Computed values

An ordered substitutional alloy with Sc occupying 1/8 of the Al sites in aluminum nitride (P63mc, #186) (WZ structure, P3m1 Al7ScN8 cell, charge state q = 0) was studied in GGA-PBEsol, where its lattice constant a_avg expressed for the parent unit cell equals 3.168 angstrom and its average lattice constant ⟨c⟩ in terms of the host cell equals 5.009 angstrom.